Calculated properties

Task: estimate the DFT-LDA result for trigonal Ge₃SeTe₂(112̄0) surface (P3m1, #156) (t_film = 6.1 Å).
Answer: ionisation energy 5.27 eV